DFT results

Q: What does HSE06 ΔSCF on r²SCAN+rVV10 geometries give for an O atom (bonded to C, and to Hf of the surface) of intact adsorbed CO2 on HfO2(001) (monoclinic, clean surface) (coverage 0.95 per nm²) (remark: not checked against measurements; the surface is metastable, as it has a lower form)?
A: The core-level O 1s binding-energy shift (relative to O bonded to C in gaseous CO2) is -3.36 eV.

Q: What does DD-r²SCAN give for a V(Be) center in bromellite (beryllium oxide) (net spin 3 μB at charge +1 and 2 μB at charge 0) (remark: the carrier changes its orbital on the way; the carrier moves to other atoms on the way, and a lower barrier may exist; such barriers missed their lab check, and real ones can be far lower)?
A: The classical capture barrier from the configuration-coordinate curves (hole capture at charge 0) is 0.48 eV and the Marcus capture barrier (hole capture at charge 0) is 0.18 eV.

Q: What does TASK on r²SCAN geometries give for AlP (F-43m) with Be on 1.56% of the Al sites (3.8×10²⁰ cm⁻³) (periodic array of neutral dopants, at the undoped r2SCAN lattice, no spin-orbit coupling) (remark: the same calculation in HSE06 missed its lab check)?
A: The optical effective mass of the holes is 0.644 m_e and the unscreened plasma energy is 0.902 eV.

Q: What does LAK on r²SCAN geometries give for an O atom (bonded to 4 Zn; 3.24 Å from the defect) at an O vacancy holding two H (charge 0; as two H on metals; the missing O was bonded to 4 Zn; nearest metals Zn at 1.6 Å, Zn at 2.1 Å, Zn at 2.1 Å, Zn at 2.7 Å and Zn at 3.5 Å) in amorphous GaZnO_x (Ga/Zn = 1/5) (remark: such values missed their lab check; a learned potential made the glass; includes a lasting rearrangement of the glass)?
A: The quadrupole coupling C_Q of ¹⁷O is 0.98 MHz.